crystal, space group, functional, electron band mass [m_e], measured
Th2SnN2S2, R-3m, r²SCAN, 0.94, -
InS, P4_122, r²SCAN+rVV10, 0.33, "InS (orthorhombic, Pnnm): electron mass = 0.4 m_e"